Calculated properties

| crystal | symmetry | functional | remark | energetic preference for ferromagnetism over the lowest-lying alternative ordering [meV per magnetic atom] |
|---|---|---|---|---|
| NaMnF3 | P1, no. 1 | r2SCAN meta-GGA | the magnetic order is undecided | -12 |
| K4MgCr2F11 | C2/c, no. 15 | r2SCAN+U | - | -2 |
| CuMn2F6 | P2_1/c, no. 14 | r2SCAN+U | the magnetic order is undecided | -38 |
| Mn5Co2Ga | Pmn2_1, no. 31 | r2SCAN meta-GGA | - | -72 |
| CrF2 | Pbca, no. 61 | r2SCAN+U+rVV10 | - | 3.1 |
| Mn2Fe3Ti3O12 | P1, no. 1 | r2SCAN+U | - | -71 |
| CrBrCl | Pmn21 | r2SCAN+rVV10 | - | -2 |
| LaBiNi2O6 | R3 | r2SCAN+U | - | -66 |